Calculated properties

Q: What does r²SCAN, for the best-conducting or the mean polarisation give for tetragonal Sn3Ni12Te2 (I4mm, tetragonal) (wavelength: 633, thickness: 10) (remark: above a zero of ε1 at 0.34 eV that is too damped to count)?
A: The lowest plasmon energy (best-conducting or mean polarization) is 16.92 eV.